Computed values

optB88-vdW gives cubic Li₃Sb (110) (4.6 Å film) (remark: doubtful: it includes the strain energy of another functional's geometry) a γ_surf of 0.6 J/m2.
LDA gives a (100) thin film of ordered PtGe₀.₅Si₀.₅ (about 7 Å thick ({110} on the underlying tetragonal axes), with Ti for the outermost Ge) a density of states within about 0.2 eV of the Fermi energy of 0.534 states/eV per atom.
PBE+D3(BJ) predicts that beta-Sn₃N₄ (0001) (6.9 Å film) (remark: doubtful: it includes the strain energy of another functional's geometry) has a γ_surf of 1.6 J/m2.
PBEsol gives Au₂Pd (I4/mmm, no. 139) a calculated energy gap of 0.0 eV.
LDA gives Ca2MgP2O8 (R-3m) (remark: doubtful: it includes the strain energy of another functional's geometry) a ΔH_f of -3.1 eV atom⁻¹.
PBE gives Si (001) (Ia-3, no. 206) (10.0 Å film, hydrogen-capped) a calculated minimum direct band gap of 0.417 eV. As measured, bulk Si (BC8, Ia-3) has a band gap of 0.03 eV (direct).
PET-MAD-S 1.6 (machine-learned potential) gives an ultrathin sheet of ordered MoSe₀.₇₅S₀.₂₅Te (remark: doubtful: the cell and its end members may not have kept one structure) a ΔE_mix vs. isostructural 2D MoSTe and 2D MoSeTe of -2.960 meV/atom.
PBEsol gives a neutral N vacancy (next to 1 Ga and 3 In) in InGaN2 (P3m1) (36-atom cell, from the pure elements) a formation energy of 1.5 eV.
HSE06@PBE predicts that Na₂BrF (110) (P4/mmm, no. 123) (5.6 Å film) has a calculated minimum direct band gap of 6.170 eV.
r2SCAN predicts that the (001) surface of LaYO3 (C2/m) (11.4 Å film) has an ionization potential of 5.2 eV.
EAM (force field) predicts that hcp Cu (10-10) (10.9 Å film) has a γ_surf of 1.3 J/m2. As measured, Cu (Fm-3m) has a mean surface energy of 1.65 J/m² (solid-vapour).
rev-vdW-DF2 gives FeCl₃ (P312, no. 149) a highest spin moment of any atom of 3.825 Bohr magnetons. Measurements on FeCl3 (R-3) find an ordered moment of 4.3 μB (for Fe, 4.2 K).